First-principles data

## clean (110) surface of NiAl, F atom (bonded to 2 Al of the surface) of reacted hexafluorobutadiene (split into 2 × F (on Al) and C4F4 (on Al and Ni)), coverage 1.08 per nm²
RPBE ΔSCF on r2SCAN+rVV10 geometries results
remark: its lab check passed, but had no case like this; other products may be lower
Fermi-referenced F 1s XPS binding energy calibrated to a single measured peak: 684.86 eV

## CH3-terminated amorphous SiO2 (4.1 Si-CH3 nm⁻²), F atom (bonded to Hf; F-Hf 1.94 Å; one of 2 alike) of intact adsorbed HfF4, coverage 0.69 per nm²
r2SCAN ΔSCF on r2SCAN+rVV10 geometries results
remark: its lab check passed, but had no case like this; one small patch, and a learned potential made the glass
EB(F 1s) (adsorbate-free surface E_vac = 0, calibrated to one experimental line): 689.29 eV

## Ir(111), with a quarter layer of O in fcc hollows (2×2), F atom (bonded to Ir of the surface) of reacted CF2 (split into CF (on Ir and O) and F (on Ir)), coverage 0.98 per nm²
r2SCAN ΔSCF on r2SCAN+rVV10 geometries results
remark: its lab check passed, but had no case like this; other products may be lower
Fermi-referenced F 1s XPS binding energy calibrated to a single measured peak: 681.88 eV

## fluorinated monoclinic HfO2(-111), with 18.3 F per nm², surface F atom (bonded to 2 Hf; 0.1 Å above the adsorbate-free surface's top heavy atom; one of 2 alike) beside reacted F2 (split into 2 × F (on Hf)), coverage 0.76 per nm²
PBEsol ΔSCF on r2SCAN+rVV10 geometries results
remark: its lab check passed, but had no case like this; the surface is metastable, as it has a lower form; other products may be lower
EB(F 1s) (adsorbate-free surface E_vac = 0, calibrated to one experimental line): 693.13 eV